Calculated properties

r²SCAN run on Fr1 K1 N4 (I4_1/amd) finished: average Fr Bader charge = 0.79 e, average K Bader charge = 0.84 e, average N Bader charge = -0.41 e
r2SCAN+rVV10 run on Rb3 S6 Sm1 Tm2 (C2/m) finished: VB1–VB2 splitting = 0.00 eV
r2SCAN+rVV10 run on RbSeS2 (P1) finished: me* = 0.89 m_e
r²SCAN run on Sm2Cr2C3 (C2/m) finished: elastic constant C46 = 18.3 GPa